{"formula": "trigonal LaPdAuSn intermetallic", "sg": "P-3m1", "xc": "DFT (r2SCAN)", "DOS(EF) (with SOC) [per eV per atom]": 0.65}